When Si_ad on the (110) face of Nb (1.6 Si atoms/nm², most stable site) is calculated with rev-vdW-DF2, the vibrational frequency of Si in the fixed host (lowest of three modes) is 143 cm⁻¹, the vibrational frequency of Si in the fixed host (middle of three modes) is 263 cm⁻¹ and the vibrational frequency of Si in the fixed host (highest of three modes) is 284 cm⁻¹. When the surface dissociation step CH₃CCH* + * → CH₂CCH* + H* on Hf/N-terminated HfN(100) is calculated with harmonic transition-state theory on optB88-vdW//rev-vdW-DF2 (remark: the same calculation in rev-vdW-DF2 missed its lab check on barriers), the log10 of the forward rate constant in s⁻¹ (200 °C) is 1.7, the log10 of the forward rate constant in s⁻¹ (300 °C) is 3.6, the log10 of the forward rate constant in s⁻¹ (400 °C) is 4.9, the log10 of the backward rate constant in s⁻¹ (300 °C, per site at unit coverages) is -0.5 and the log10 of the reaction probability per collision from the gas (300 °C) is 0.0.